Computed values

## scandium vanadium molybdenum carbide (Sc2VMoC4) [R-3m], (01-12) slab
r2SCAN results
specific surface energy: 1.85 J/m^2

## (010)-oriented NaSbSe2 surface [C2/c]
r2SCAN results
specific surface energy: 0.22 J/m^2

## PtHg4 [Im-3m], (110) surface
r2SCAN results
specific surface energy: 0.68 J/m^2

## strontium iridium oxide (SrIr2O4) [Pnma], (001) slab
r2SCAN results
specific surface energy: 1.66 J/m^2

## technetium ruthenium boride (TcRuB4) [Pmmn], (101) slab
r2SCAN results
specific surface energy: 2.83 J/m^2

## WSb6O12 [R-3], (3-1-21) surface
r2SCAN results
specific surface energy: 0.17 J/m^2

## ScIn5O8 [R-3m], (10-11) surface
r2SCAN+rVV10 results
specific surface energy: 0.98 J/m^2

## potassium copper selenide (K3Cu5Se5) [C2221], (001) slab
r2SCAN+rVV10 results
specific surface energy: 0.36 J/m^2

## LiMgH3 [Pnma], (120) surface
r2SCAN results
specific surface energy: 0.57 J/m^2

## (010)-oriented Cs6Ta5ReOCl4F30 surface [P1], differently terminated
r2SCAN+rVV10 results
specific surface energy: 0.13 J/m^2

## indium bromide (In3Br4) [Pm-3m], (210) slab
r2SCAN+rVV10 results
specific surface energy: 0.13 J/m^2

## (110)-oriented beta-MnO2 surface
r2SCAN results
specific surface energy: 1.21 J/m^2

## (211)-oriented Co3Ge4Si3 surface [Im-3m], spin-unpolarized
r2SCAN results
specific surface energy: 0.99 J/m^2

## yttrium scandium aluminum nitride (Y2ScAlN) [P4/mmm], (110) slab
r2SCAN results
specific surface energy: 1.55 J/m^2

## CaBi2O6 [P-31m], (11-21) surface
r2SCAN results
specific surface energy: 0.78 J/m^2

## Bi2CdTe4 [R-3m], (0001) surface
r2SCAN+rVV10 results
specific surface energy: 0.16 J/m^2

## (301)-oriented intermetallic K2GaAlSn4 surface [P21]
r2SCAN results
specific surface energy: 0.52 J/m^2

## YRu3B2 [P6/mmm], (30-31) surface
r2SCAN+rVV10 results
specific surface energy: 2.72 J/m^2

## silver sulfide (AgS) [F-43m], (211) slab
r2SCAN results
specific surface energy: 0.07 J/m^2

## (213)-oriented Sc2Pt2GeTe surface [I-42d]
r2SCAN results
remark: may be polar
specific surface energy: 1.30 J/m^2

## PaTa2B3O12 [C2/c], (111) surface
r2SCAN results
specific surface energy: 0.67 J/m^2

## (001)-oriented monoclinic LiBO2 surface
r2SCAN results
specific surface energy: 0.26 J/m^2

## TiTa4N6 [P6322], (11-21) surface
PBEsol results
specific surface energy: 2.63 J/m^2

## (311)-oriented KBaYMoO6 surface [F-43m]
r2SCAN results
remark: may be polar
specific surface energy: 1.24 J/m^2